Crystal  Case  Functional  Remark  E_ads of the molecule (negative = bound) [eV]
amorphous SiO2 with 4.1 OH per 100 Å² of surface  tricarbonyl(trimethylenemethane)ruthenium adsorbed on a full inhibitor layer of methanesulfonic acid (bound by MeSO3H + OH* → CH3SO3* + H2O; 3.4 per nm²), supercell area of 1.45 nm²  ωB97M-V//r2SCAN+rVV10  not checked against measurements; one patch of a glass that a learned potential made; the slab has a lower form  -0.72